- InPSi2 (Pmn2_1): r2SCANh net magnetic moment μ 0.00 μB per atom
- SnGeTe2 (R3m): HSEsol calculated smallest direct gap 0.69 eV, D_calc 6.43 g/cm3, decomposition energy ΔEd (compound minus competing phases) 23 meV per atom
- BiRh6Sn5 (P2_1/m), (011) surface: r2SCAN meta-GGA specific surface energy 1.33 J/m2
- Ba12CoHf10NbO36 (R3m): r2SCAN+rVV10 average volume per atom 14.4 Å³ per atom